Q: What does HSE06 give for titanium niobate in Cm?
A: The net magnetic moment μ is 0.00 Bohr magnetons per atom.